Calculated properties

Mg2Cd3S5 (I-4m2); HSE06 hybrid DFT; calculated smallest direct gap: 2.904 eV
cubic AlFe3 (Fm-3m); HSE06 hybrid DFT; net magnetic moment: 2.04 μB/atom; vs lab value: saturation moment per atom 1.3 μB
RuIn3 (P42/mnm), -0.75% biaxial strain in the (110) plane; PET-MAD-S 1.6+D3(BJ) (machine-learned potential); volume: 21.8 Å³/atom
C10H8N2 (P21/c), at 3 GPa; r2SCAN+D3(BJ); calculated band gap: 3.06 eV
tetragonal Pd3ScCd2 (P4/mmm); M06-SX; calculated band gap: 0.00 eV
monoclinic Ga2In3N2As3 (Cm); MACE-MPA-0 (machine-learned potential); elastic Debye temperature: 261.0 K
hexagonal SnCoCd2 (P63/mmc); SevenNet-l3i5 (machine-learned potential); shear modulus (Hill average): 15.38 GPa; Young's modulus (Hill average): 43.25 GPa; elastic constant C11: 118.0 GPa; elastic constant C12: 96.58 GPa; elastic constant C13: 49.05 GPa; elastic constant C33: 91.29 GPa
cubic SnNi7 (Fm-3m); PBEsol+DMFT; largest lasting moment of a d shell in the paramagnet: 0.298 μB; largest instantaneous moment of a d shell: 1.050 μB; mass enhancement of the quasiparticles: 2.053